Computed values

formula	case	functional	remark	result
amorphous SiO2 with 4.1 OH per nm²	MoO2Cl2 adsorbed on a full inhibitor layer of benzoic acid (bound by PhCOOH + OH* → C7H5O2* + H2O; 3.4 per nm²), 1.45 nm² cell, gas at 10 Pa	transition-state theory on HSE06-D3(BJ)//r²SCAN+rVV10	not checked against measurements; one patch of a glass that a learned potential made; the slab has a lower form; with estimated vibrations	base-10 logarithm of the equilibrium fractional coverage of the intact adsorbate at 400 °C, without reactions -9.1
pristine Cu(111)	RuO4 adsorbed on a full inhibitor layer of butyltrihydroxysilane (bound by Si(nBu)(OH)3 → SiC4H11O3* + ½ H2; 5.4 per nm²), less one molecule per cell,, surface cell area 1.48 nm², p = 10 Pa	transition-state theory on r²SCAN+rVV10	not checked against measurements; it binds more strongly between the inhibitors; the reference layer relaxed to a lower form; with estimated vibrations	base-10 logarithm of the equilibrium fractional coverage of the intact adsorbate at 250 °C, without reactions -3.4
pristine W(110)	tris(cyclopentadienyl)lanthanum adsorbed on a full inhibitor layer of butanethiol (bound by BuSH → C4H9S* + ½ H2; 6.1 per nm²), less one molecule per cell,, surface cell area 1.48 nm², p = 10 Pa	transition-state theory on rev-vdW-DF2//r²SCAN+rVV10	not checked against measurements; the reference layer relaxed to a lower form; with estimated vibrations	base-10 logarithm of the equilibrium fractional coverage of the intact adsorbate at 250 °C, without reactions -7.8
amorphous HfO2 with 6.7 F per nm²	MoCl5 adsorbed on a full inhibitor layer of (dimethylamino)trimethylsilane (bound by SiMe3(NMe2) + F* → C2H6N* + SiC3H9F; 2.5 per nm²), 1.19 nm² cell, gas at 10 Pa	transition-state theory on r²SCAN+rVV10	not checked against measurements; one patch of a glass that a learned potential made; the slab has a lower form; with estimated vibrations	base-10 logarithm of the equilibrium fractional coverage of the intact adsorbate at 400 °C, without reactions -6.4
bare TiN(100) slab	tricarbonyl(trimethylenemethane)ruthenium adsorbed on a full inhibitor layer of 1,3-dimethylimidazol-2-ylidene (bound by IMe → C5H7N2* + ½ H2; 3.4 per nm²), surface cell area 1.78 nm², p = 10 Pa	transition-state theory on r²SCAN+rVV10	not checked against measurements; its electronic state is in doubt; with estimated vibrations	base-10 logarithm of the equilibrium fractional coverage of the intact adsorbate at 250 °C, without reactions -7.5
pristine Ru(0001)	dimethylbis(methylcyclopentadienyl)hafnium adsorbed, surface cell area 1.57 nm², p = 10 Pa	transition-state theory on optB88-vdW//r²SCAN+rVV10	not checked against measurements; the adsorbed molecule has a nearly broken bond	base-10 logarithm of the equilibrium fractional coverage of the intact adsorbate at 250 °C, without reactions 0.0